Calculated properties

According to HSE06 hybrid DFT, YbSrI2F2 (P4mm, no. 99) has a calculated minimum vertical gap between the valence and conduction bands of 3.28 eV, a calculated Eg (with SOC) of 2.62 eV and a calculated lowest direct energy gap with spin–orbit effects of 2.64 eV.
According to r2SCAN meta-GGA, trilithium tantalate (Li3TaO4) (P2/c, no. 13) has a modulus of rigidity (G) of 64.0 GPa, a Young modulus of 158 GPa, a lateral contraction ratio ν of 0.24, a volumetric mass density of 5.93 g/cm^3, a K of 101 GPa and a universal anisotropy factor AU of 1.2.
At the r2SCAN meta-GGA level, VNiPt (Pmmm) shows a NN Ni–Ni separation of 2.44 Å, a nearest-neighbour V–Ni distance of 2.55 Å and a nearest-neighbour V–Pt distance of 2.61 Å.
According to r2SCAN+U, ScMnKF6 (P-31c, no. 163) has a nearest-neighbour Sc–F distance of 2.02 Å, a nearest-neighbour Mn–F distance of 2.13 Å and a nearest-neighbour K–F distance of 2.68 Å.